hafnon (hafnium orthosilicate), Er_Si center; hybrid DFT (HSE06) (remark: this charge state isn't settled); d_NN(Er–O) at q = 0: 2.01 Å; distance of the Er atom from the lattice site, charge 0: 0.53 Å; d_NN(Er–O) at q = -1: 1.99 Å; distance of the Er atom from the lattice site, charge -1: 0.00 Å
orthorhombic SBT (space group Cmc2₁, #36), Er_Sr center; hybrid DFT (HSE06); d_NN(Er–O) at q = +1: 2.34 Å; distance of the Er atom from the lattice site, charge +1: 0.21 Å